Computed values

a-InGaZnO4 (cooling rate 270 K/ps), O atom (bonded to 3 Ga at 1.86 to 1.91 Å), non-defective cell, melt-quench realization 2 by HSE06 on r²SCAN geometries (remark: such values missed their lab check; a learned potential made the glass) -> ¹⁷O QCC (C_Q) 5.50 MHz